DFT results

compound	space group	case	method	remark	result	experimental value
one rhenium atom on an unsupported 1T-SnS₂ monolayer with two sulfur vacancies, one on each side, at the closest possible distance	-	-	r2SCAN+rVV10	this method missed its lab check; a second code binds it more weakly	E_ads at the most favorable site, referenced to the isolated atom, positive for binding 6.39 eV	-
ferroelectric orthorhombic HfO₂	-	H–O defect pair (Hᵢ–Oᵢ), charge 0, spin 1/2, about C1 symmetry, nucleus: Hf with 8 O at 2.09 to 2.58 Å, 2.12 Å from the atom with the most spin	HSE06	this charge is never the stable one; the electron may be partly the host's own	spin density integrated over the atom's Voronoi cell -0.002 electrons; atomic d spin population ρd (PAW sphere) -0.002 electrons	-
gas-phase reaction SiH2(NMe2)2 → SiH3(NMe2) + MeN=CH2	-	-	CCSD(T)//PBE0-D3(BJ)	not checked against measurements	enthalpy change of the reaction at 298 K 157.6 kJ mol⁻¹	-
reaction Sc(CH3NC(CH3)NCH2)* → Sc* + CH3NC(CH3)NCH2* on Sc/Si-terminated ScSi(010) (axes c < a < b)	-	-	harmonic transition-state theory on r2SCAN+rVV10//rev-vdW-DF2	the same calculation in rev-vdW-DF2 missed its lab check on barriers; the program warned about an electronic state	lg(k_fwd/s⁻¹) at 200 °C -6.8; lg(k_fwd/s⁻¹) at 300 °C -3.5; lg(k_fwd/s⁻¹) at 400 °C -1.1; log10(k_rev/s⁻¹) at 300 °C, per site at unit coverages 9.3	-
non-crystalline In–Ga–Zn oxide with [In]:[Ga]:[Zn] = 2:1:2	-	Zn atom (bonded to 4 O; 3.37 Å from the defect) at an O vacancy (charge +2; the missing O was bonded to 2 In and 1 Zn; nearest metals In at 2.1 Å, In at 2.4 Å, Zn at 2.7 Å, Ga at 3.1 Å and Zn at 3.4 Å)	r2SCAN	such values missed their lab check; a learned potential made the glass	nuclear quadrupole coupling constant C_Q of ⁶⁷Zn -14.0 MHz; EFG tensor asymmetry 0.63	-
TiN (100), bare	-	reaction [C2H3O2]* + Ru(C6H6)(chd) → [C2H3O2]Ru(C6H6)* + chd (Ru(C6H6)(chd) = (benzene)(1,3-cyclohexadiene)ruthenium) at a full inhibitor layer of acetic acid (bound by AcOH → C2H3O2* + ½ H2; 5.6 per nm²), less one molecule per cell,, cell footprint 1.78 nm², gas pressure set to 10 Pa	transition-state theory on r2SCAN+rVV10	not checked against measurements; from a constrained structure, not a true saddle; its electronic state is in doubt; with estimated vibrations	log10 of the prefactor of the reaction from the adsorbed state in s⁻¹ at 250 °C 13.0; log10 of the forward rate constant from the adsorbed state (s⁻¹) at 250 °C -28.2	-
Cu	Fm-3m	single B-step kink (close-packed step, triangular microfacet) on (111), Cu atom with coordination number 8 (cutoff 3.03 Å) on the unreconstructed (9 11 5) vicinal surface, kink spacing 6.3 Å, terrace width 7.3 Å	PBEsol	-	outward displacement from the bulk position normal to the vicinal surface -0.08 Å; average relative bond-length change Δd/d_bulk -1.2 %; mean energy of the filled d states (EF set to zero) -2.51 eV	-
clean RuAl(110) slab	-	surface Al atom (bonded to 6 Ru and 3 Al, and to N of the adsorbate; 0.1 Å above the adsorbate-free surface's top heavy atom) beside intact adsorbed NH, 1.00 nm⁻² coverage	RPBE ΔSCF on r2SCAN+rVV10 geometries	its lab check passed, but had no case like this	Al 2p3/2 binding energy shift relative to the substrate peak 0.40 eV	-
a-SiO₂ slab with 4.1 surface OH per nm²	-	reaction O-H* + ZnEt2 → O-ZnEt* + C2H6 (ZnEt2 = diethylzinc) at a full inhibitor layer of (dimethylamino)trimethylsilane (bound by SiMe3(NMe2) + H* → SiC3H9* + C2H7N; 2.8 per nm²), less one molecule per cell,, cell footprint 1.45 nm², gas pressure set to 10 Pa	transition-state theory on rev-vdW-DF2//r2SCAN+rVV10	not checked against measurements; one patch of a glass that a learned potential made; the slab has a lower form; with estimated vibrations	activation energy of the reaction from the adsorbed state, from the local Arrhenius slope at 250 °C 0.84 eV; log10 of the forward rate constant from the adsorbed state (s⁻¹) at 250 °C 4.0; log10 of the back-reaction rate constant in s⁻¹ at 250 °C -3.9; Ea for desorption of the gaseous product (Arrhenius, 250 °C) 0.25 eV; log10(k_des/s⁻¹) of the gaseous product at 250 °C 12.1; log10 of the reactive uptake coefficient at 250 °C -8.0	-
reaction WOCl₄(OH₂)⁺(g) → WOCl₃(OH₂)⁺(g) + Cl(g)	-	-	ωB97M-V//ωB97X-D3(BJ)	not checked against measurements	energy of dissociation at 0 K 0.61 eV	-
electron-impact cracking of MoBr₂(CO)₃ gas to MoBr(CO)₃⁺ + Br + 2e⁻	-	-	ωB97M-V//ωB97X-D3(BJ)	not checked against measurements; far from the other functionals; a ground state's spin is unsure	thermodynamic threshold (T = 0 K) 10.59 eV	-
beta-Si₃N₄	P6₃/m	P replacing Si (P(Si)), net magnetization 1 μB (q = -2), 0 μB (q = -3)	r2SCAN	it has rearranged away from the named sites; one charge is never the lowest (negative U); this method missed its lab check	ε(2-/3-) − Ev 4.08 eV; Ec − ε(2-/3-) 0.91 eV	-
charge-compensated Co-doped HfO₂, space group Pbcn (No. 60), 6.25% cation-site doping, 3.12% of O sites vacant	-	cell and ions relaxed to zero stress, single Hf₃₀Co₂O₆₂ SQS cell	r2SCAN+rVV10	-	effective coordination number of cobalt 4.9; mean bond length around Co 2.038 Å; effective coordination number of hafnium 5.7; mean bond length around Hf 2.072 Å; effective coordination number of oxygen 2.9; mean bond length around O 2.072 Å	-
clean Si(001)-2×1	-	reaction GeH4(g) → GeH3* + H* (dissociative adsorption; GeH3 goes to the Ga atom and H to the Si atom) at the two atoms of one dimer (bare Si and bare Ga), 2.36 nm² cell	transition-state theory on HSE06-D3(BJ)//r2SCAN+rVV10	r2SCAN+rVV10 missed its lab check on barriers	decadic logarithm of the rate per available site in 1/s, from the gas phase over the barrier, at 1 Torr and 400 °C 2.8; decadic logarithm of the rate per available site in 1/s, from the gas phase over the barrier, at 1 Torr and 600 °C 3.2; decadic logarithm of the rate per available site in 1/s, from the gas phase over the barrier, at 1 Torr and 800 °C 3.4; decadic logarithm of the rate per available site in 1/s, from the gas phase over the barrier, at 1 Torr and 1000 °C 3.6; log10(k/s⁻¹) from the adsorbed state at 400 °C 8.7; log10(k/s⁻¹) from the adsorbed state at 600 °C 9.7	-
polar orthorhombic (Pca21) ZrO2 with Pb on 9.38% of the cation sites and compensating vacancies on 4.69% of the O sites	-	stress-free, one quasi-random Zr29Pb3O61 cell, uniform polarization reversal with oxygen crossing the cation planes, through Pbcm	r2SCAN+rVV10	this method missed its lab check; real films switch at far lower fields	Ec,int from the path's maximum slope, forward direction 12.1 MV/cm; intrinsic coercive field for backward switching, from the steepest slope of the energy path 13.3 MV/cm	-
gas-phase dissociation Mo(NtBu)Br2 → MoBr2 + NtBu	-	-	PBE0-D3(BJ)//ωB97X-D3(BJ)	not checked against measurements	bond dissociation energy D_0 4.79 eV	-
the gas-phase dissociative ionization e⁻ + InMe(OiPr) → InMe⁺ + OiPr + 2 e⁻	-	-	ωB97M-V//ωB97X-D3(BJ)	not checked against measurements	thermodynamic threshold (T = 0 K) 9.30 eV	-
layer of adsorbed CO on Si-terminated TiSi(210) (lattice parameters b < c < a)	-	supercell area of 0.97 nm²	rev-vdW-DF2	not checked against measurements	E_ads per adsorbate at 10.3 nm⁻² (average, negative = bound) -1.16 eV; E_ads per adsorbate at 13.3 nm⁻² (average, negative = bound) -0.91 eV	-
bond-breaking step that turns adsorbed AlClF into adsorbed AlF plus chlorine adatom on Al/Ni-terminated NiAl(110)	-	-	rev-vdW-DF2	this method puts whole depositions too far uphill	energy change of the surface reaction, each species adsorbed on its own 0.56 eV	-
rhombohedral Bi₂Te₃	-	interstitial Al (Alᵢ)	HSE06	a lower state may be missing; spin-orbit coupling matters here, and is left out; this method missed its lab check	ε(3+/+) − Ev 0.52 eV; Ec − ε(3+/+) 0.31 eV	-
Si(001)/Si₂N₂O interface	-	Si dangling bond (backed by three Si, a centre of the Pb family) near the interface, 0.8 Å into the Si from interface 1, total charge +1, reaction: Si-H → bare Si + H in a nearby bond	r2SCAN	one path at one site in one model; the same calculation in HSE06 missed its lab check	activation energy for the reverse reaction, Ea,r 0.86 eV	-
diamond cubic Si	-	substitutional Al (Al(Si))	DD-RSH-CAM	may be too deep; this method missed its lab check	ε(0/-) − Ev 0.25 eV; Ec − ε(0/-) 0.84 eV	Si (Fd-3m): defect level above the valence band 67 meV, or 0.067 eV (single crystal, for Al, shallow acceptor); Si (diamond, Fd-3m): defect level above the valence band 0.067 eV (single crystal, for Al, acceptor)
wurtzite AlN	P63mc	As on Al's site, charge +1, spin 1/2, about Cs symmetry, nucleus: Al with 4 N at 1.88 to 1.90 Å, 7.71 Å from the atom with the most spin, mean of 2 alike	HSE06	this charge is never the stable one; rough, as it's sensitive to the k-mesh; the isotropic part lacks core polarization	²⁷Al principal hyperfine constant Aii (smallest in magnitude) 5.51 MHz; intermediate-magnitude principal value of the ²⁷Al hyperfine tensor 5.52 MHz; largest-magnitude principal component of A(²⁷Al) 6.36 MHz	-
cubic Sc2O3	Ia-3	N on O's site next to a vacancy of Sc, charge +2, C1 symmetry	r2SCAN	-	interatomic distance d_N–O from the defect N, averaged over 2 adjacent O atoms 1.261 Å; total spin magnetic moment 0 μB	-